DFT results

With HSE06 hybrid DFT, we obtain for the (100) surface of RhPd2Cu5 (I4/mmm) (3.8 Å film) an electron work function of 4.7 eV.